First-principles data

Q: What does PBEsol on HSE06 geometries give for Zn on Si's site next to interstitial Ni in diamond cubic Si (Fd-3m) (charge 0, spin 1, about C3v symmetry, nucleus: Ni with 1 Zn at 2.30 Å and 6 Si at 2.48 to 2.59 Å, part of the defect and with the most spin) (remark: transition-metal guests' couplings missed their lab check; the ground state is unsure; much of the isotropic part may be the PAW potential's error; the orbital term is left out, and may be large)?
A: The isotropic component of the nickel-61 hyperfine tensor is 19.2 MHz.